| Crystal | Space group | System | Method | Remark | Result |
|---|---|---|---|---|---|
| tetragonal ordered AlSb₀.₅As₀.₅ | P-4m2, #115 | Cu at the Al position, alloy with ordered site occupancies, growth conditions best suited to forming the defect, μ_Cu − μ_Cu(elemental) = -0.11 eV, μ_Al − μ_Al(elemental) = -0.48 eV | r2SCAN+rVV10 with HSE06 band edges + a polaron self-interaction correction | not checked against measurements | E_f(q = -1, E_F = E_VBM) 2.19 eV; formation energy for E_F in the middle of the band gap 1.53 eV |
| MgZn7Se8 | F-43m | Cu on Mg's site, an ordered alloy, in the growth that favours it most, with chemical potentials relative to the elements of -0.15 eV for Cu and -2.69 eV for Mg | r2SCAN with HSE06 band edges + a polaron self-interaction correction | not checked against measurements | E_f(q = 0, E_F = E_VBM) 0.15 eV; formation energy for E_F in the middle of the band gap 0.15 eV |